First-principles data

Li$_{6}$In$_{5}$Al (P3m1) / SevenNet-0 (machine-learned potential) / C11 46.95 GPa / C12 29.52 GPa / C13 25.66 GPa / C33 52.59 GPa / C44 3.97 GPa